According to r²SCAN+U, the (010) VO surface [No. 59] (outermost layer VO, subsurface VO) has an empty surface states below conduction bottom of 1.48 eV and a tensile surface stress averaged over directions of 2.4 N/m.

At the r2SCAN meta-GGA level, the (101) Nb5AlSn2 surface [No. 140] (outermost layer Nb, subsurface Sn) shows an outer atoms move out from slab middle (Nb) of -0.46 Å.

According to r2SCAN meta-GGA, ThRu2Ge2 [No. 139] has a nearest neighbours (Ru–Ge) of 2.44 Å and a nearest neighbours (Th–Ru) of 3.28 Å.

According to HSE06 hybrid DFT, the (101) surface of Ba2OTe [P4/nmm] (ending in Te over Ba, from the bulk band edges) has an electron affinity of 2.56 eV.

At the r²SCAN with HSE06 band edges level, a N-on-O substitution (N_O) in α-Ga2O3 [No. 167] (optimal growth conditions for forming the defect) shows a formation energy with Fermi level at valence band top (charge +2) of -0.07 eV, a formation energy with Fermi level at valence band top (charge 0) of 2.65 eV and a formation energy with Fermi level at valence band top (charge -1) of 4.97 eV.

At the r²SCAN+rVV10 with HSE06 band edges level, F on O's site in In2MoO4(TeO3)2 [P21/c] (site 4e at 0.08 0.05 0.33, in the growth that favours it most) shows a formation energy with Fermi level at valence band top (charge +1) of -1.64 eV, a formation energy with Fermi level at valence band top (charge 0) of 1.46 eV and a formation energy with Fermi level at valence band top (charge -1) of 5.30 eV.

According to r2SCAN meta-GGA, a Hf-on-Si substitution neighboring interstitial Na (Hf_Si–Na_i) in quartz (SiO2) [No. 154] (remark: the host may rearrange around Hf_Si–Na_i(-1); the host may rearrange around Na_i(-1)) has a binding energy (positive if they attract) (Hf_Si(0) + Na_i(-1) → Hf_Si–Na_i(-1)) of 1.09 eV.

At the r²SCAN with HSE06 band edges level, a F-on-O substitution (F_O) in ZnSe2O5 [No. 60] (Wyckoff 4c, x = 0, y = 0.43, z = 0.25) shows a transition level above valence band (+1/0) of 2.47 eV, a transition level below conduction band (+1/0) of 1.94 eV, a transition level above valence band (0/-1) of 2.56 eV and a transition level below conduction band (0/-1) of 1.85 eV.

According to r²SCAN+rVV10, BaCuAl [No. 129] has a volume of 28.7 Å³ per atom.

According to r2SCAN meta-GGA, the (001) RuSbS surface [No. 14] (outermost layer Sb, subsurface S) has an outer atoms move out from slab middle (Sb) of -0.11 Å.

At the r2SCAN meta-GGA level, a random substitutional alloy of Ni0.492Ir0.508 [No. 225] shows a mean nearest neighbour distances (Ni–Ni) of 2.59 Å, a mean nearest neighbour distances (Ni–Ir) of 2.61 Å and a mean nearest neighbour distances (Ir–Ir) of 2.64 Å.

According to r²SCAN with HSE06 band edges, a Sb-on-Te substitution (Sb_Te) in TeSeO4 [No. 9] (remark: further charges may be stable) has a transition level above valence band (+1/-1) of 1.41 eV and a transition level below conduction band (+1/-1) of 2.78 eV.